First-principles data

Crystal & Symmetry & System & Theory & Remark & Vacuum work function [eV] \\
\hline
MnPt2Cu6 & C2/m & (100) surface, 21.0 Å film & PBEsol & not the ground state & 4.41 \\
WNb$_{2}$Si$_{2}$ & P4/mbm, no. 127 & (100) facet, 9.8 Å slab & MS-PBEl & - & 4.26 \\
Sc2TiAs3 & I4/mmm & (110) surface, 10.6 Å film & MVS & - & 4.05 \\
Al$_{3}$Y$_{2}$Si$_{2}$ & C2/m, no. 12 & (001) facet, 19.3 Å slab & LDA & - & 3.65 \\
Ca2CuFeO3Se & P4/nmm & (100) surface, 9.5 Å film & r²SCAN & - & 3.44 \\
TiNiAl2 & - & (001) film, about 12 Å thick (on the ordered crystal's own axes), with Ag for the outermost Al & LDA & - & 4.56 \\
NbVO$_{4}$ & C2/m, no. 12 & (110) facet, 3.7 Å slab & PBEsol+SOC & - & 4.67 \\
B1 CeSb & - & (001) facet, 12.5 Å slab & r²SCAN & - & 3.87 \\
YPd2Si & P63/mmc & (10-10) surface, 3.7 Å film & SCAN+rVV10 & - & 3.63 \\
Rh$_{2}$Ta & I4$_{1}$/amd, no. 141 & (101) facet, 7.6 Å slab & r2SCAN+SOC & - & 4.36 \\
RhMg$_{2}$Ca & Pnma, no. 62 & (010) facet, 3.9 Å slab & r²SCAN & - & 3.24 \\
TaLaGe & - & (100)-oriented film, thickness t ≈ 8 Å (ordered-cell indices) & PBEsol & - & 3.36 \\
Nb$_{3}$Ti$_{2}$N$_{5}$ & C2/m, no. 12 & (010) facet, 6.5 Å slab & HSE06 & - & 2.50 \\
trirutile V$_{2}$WO$_{6}$ & - & (001) facet, 17.2 Å slab & BEEF-vdW & doubtful: the cells may differ in a second way, such as a distortion that only some of them made, so their differences needn't come from the stated change & 4.19 \\
VNbTa$_{2}$N$_{4}$ & P$\bar{6}$m2, no. 187 & (11$\bar{2}$0) facet, 7.2 Å slab & MS-B86bl & doubtful & 4.00 \\
Zr4CN3 & P-3m1 & (11-20) surface, 4.8 Å film & r²SCAN & - & 3.49 \\
Zn$_{2}$HfSc & Fm$\bar{3}$m, no. 225 & (110) facet, 6.9 Å slab & HSE06 & - & 4.18 \\
Au3In2Bi2 & C2/m & (001) surface, 11.5 Å film & HSE06 & - & 3.92 \\
Zn$_{3}$Ni$_{2}$Hf$_{2}$ & C2/m, no. 12 & (100) facet, 8.2 Å slab & LDA & - & 4.09 \\
Mo$_{5}$Ta & P$\bar{3}$m1, no. 164 & (10$\bar{1}$0) facet, 3.9 Å slab & HSEsol+SOC & - & 4.20 \\
SnMgSr & Pnma, no. 62 & (100) facet, 8.1 Å slab & LDA & - & 4.14 \\
MoReS4 & - & neutral Mo vacancy (site 1 of 2) in a sheet, 36-atom cell & HSE06 & doubtful: a missing or small moment may come from starting with too little spin, or none & 5.12 \\
SnNb & Cmcm, no. 63 & (001) facet, 4.4 Å slab & r²SCAN & - & 4.12 \\
Fr2WOCl5 & I4mm & (100) surface, 7.1 Å film & r²SCAN & - & 4.43 \\